1. tetragonal PbHg$_2$S$_2$I$_2$ (P4/mbm): r²SCAN+rVV10 distance between the nearest mercury and sulfur atoms 2.39 angstrom, distance between the nearest lead and sulfur atoms 3.00 angstrom, distance between the nearest mercury and iodine atoms 3.31 angstrom, distance between the nearest lead and iodine atoms 3.36 angstrom
2. monoclinic MnH2Cl4 (C2/m): r²SCAN+U+rVV10 largest sphere-integrated spin magnetic moment 4.48 Bohr magnetons
3. Li2Cu2IrO6 (C2/m): r²SCAN+U largest sphere-integrated spin magnetic moment 1.05 Bohr magnetons
4. orthorhombic Sc$_5$Ti (Cmmm): DFT-r2SCAN interband imaginary permittivity ε″ at 3 eV 12, interband imaginary permittivity ε″ at 5 eV 3.9
5. Rb3Cd2Cl2F5 (I4/mmm): r²SCAN shifted to the HSE06 gap n(0) 1.57, electronic part of the relative permittivity (ε$_{el}$) 2.47, refractive index at a wavelength of 589 nm 1.59, double refraction at long wavelengths 0.035, Δn(589 nm) 0.038, Abbe number V$_d$ 57
6. YIrSi (P21/c): DFT-r2SCAN unscreened free-carrier plasma energy ħω_p 1.71 eV, smallest eigenvalue of the unscreened plasma frequency tensor 1.57 eV, lowest plasmon excitation energy 17.59 eV, solar absorptance α$_s$ (opaque) 50 %, visible light transmittance of a 10 nm film 25 %, spectral extent of optical hyperbolicity 0.00 eV
7. triclinic TlMn(BO$_3$)$_2$ (P$\bar{1}$): r²SCAN + spin-orbit coupling magnetic anisotropy constant K 1.04 MJ/m³, MAE 0.67 meV per magnetic atom
8. Ti2CrAg (P4/mmm): DFT-r2SCAN absorption cross section per unit volume of a small sphere in water from 400 to 700 nm 13 μm²/μm³, absorption cross section per unit volume of a small sphere in water from 700 to 1350 nm 4.6 μm²/μm³
9. La4Ag2ZnAl (R-3m): DFT-r2SCAN V$_{zz}$(Ag) -0.02 ×10²¹ V/m², V$_{zz}$(Zn) 1.27 ×10²¹ V/m², electric field gradient asymmetry η at the zinc nucleus 0.00, modulus of the zinc nuclear quadrupole coupling e²Qq/h 3.76 MHz, maximum zinc nuclear quadrupole resonance (NQR) frequency 1.13 MHz, V$_{zz}$(Al) -0.37 ×10²¹ V/m²
10. monoclinic Pd$_8$InGe$_2$ (C2/m): DFT-r2SCAN average Pd Bader charge -0.24 e, average In Bader charge 0.77 e, average Ge Bader charge 0.56 e
11. Sc2MgAg3 (P-3m1): DFT-r2SCAN cell volume per atom 19.3 Å³/atom
12. monoclinic La$_2$In$_3$Al$_2$ (C2/m): DFT-r2SCAN reflectance at 450 nm 60 %, reflectance at 550 nm 61 %, reflectance at 633 nm 60 %, reflectance at 650 nm 60 %
13. triclinic Bi$_4$(BO$_3$)$_4$(O$_2$) (P$\bar{1}$): DFT-r2SCAN number of electrons in occupied 6s states per Bi atom 1.8, normalized first moment of the occupied Bi 6s projected density of states about the VBM -8.33 eV, number of electrons in occupied 6p states per Bi atom 1.3, normalized first moment of the occupied Bi 6p projected density of states about the VBM -4.11 eV, number of electrons in occupied 2p states per B atom 1.0, normalized first moment of the occupied B 2p projected density of states about the VBM -4.70 eV
14. YPtAl2 (Cmcm): DFT-r2SCAN Fermi-level density of states 0.33 per eV per atom
15. rhombohedral ordered Cs$_{0.5}$Rb$_{0.5}$TcO$_4$ (R$\bar{3}$m): DFT-r2SCAN average Cs Bader charge 0.94 e, average Rb Bader charge 0.91 e, average Tc Bader charge 2.57 e, average O Bader charge -0.87 e
16. tetragonal CePt$_3$Si (P4mm): DFT-r2SCAN Fermi-level density of states 0.83 per eV per atom